Computed values

optB88-vdW//r²SCAN+rVV10 predicts that H2 adsorbed on a full inhibitor layer of methanethiol (bound by MeSH → CH3S* + ½ H2; 8.1 per nm²) on bare (110) face of tungsten (1.48 nm² supercell) (remark: r2SCAN+rVV10 missed its lab check on layers' densities and losses) has an adsorption energy of the intact molecule, negative when bound of -0.08 eV.